First-principles data

Crystal, Space group, lab value, Method, Theoretical widest band gap in the vicinity of the Fermi level [eV], Theoretical energy gap between occupied and unoccupied states [eV]
rock-salt PbTe, Fm-3m, "band gap = 0.31 eV (rock salt, 300 K)", mBJ, 1.200, 1.200